Simulation summary

Crystal	Symmetry	Case	Functional	Remark	Result	lab value
WO3	Cmcm, no. 63	-	DFT-PBE	-	lattice parameter a 5.512 Å; lattice parameter b 5.537 Å; lattice parameter c 7.537 Å	-
rutile-type IrO2	-	substitutional F impurity at the O site, 1 in 16	DFT-r2SCAN	-	ΔE_sub 0.07 eV	-
ScSbSeTe2	R3m, no. 160	-	MACE-MPA-0 (machine-learned potential)	doubtful: it includes the strain energy of another functional's geometry	E_f -0.76 eV atom⁻¹	-
Sc4YN5	C2/m, no. 12	neutral N vacancy (next to 4 Sc and 2 Y), 30-atom cell	DFT (LDA)	-	computed largest E_g near the Fermi energy 0.332 eV; computed HOMO-LUMO energy gap ΔE_HL 0.000 eV	-
SnSiGe4N8	Pm	-	RPBE	-	electron effective mass m* 0.27 m_0	-
Lu	P63/mmc	-	PBE+SOC	-	electronic DOS in a window of about ±0.2 eV centered on the Fermi energy 1.738 states/eV per atom; average electron speed at the Fermi level 2.824 10⁵ m/s	-
ScAlN2	P4/mmm	-	DFT-PBEsol	-	lattice parameter a 3.035 Å; lattice parameter c 4.311 Å; calculated density 4.179 g cm⁻³; mean distance to the closest neighbouring atom 2.146 Å; minimum interatomic distance 2.146 Å	-
AlB2-type MoB2(11-20) surface	-	9.1 Å film	vdW-DF-cx	-	computed E_g 0.00 eV	bulk MoB2 (hexagonal, P6/mmm): band gap 0 eV (metallic, no gap)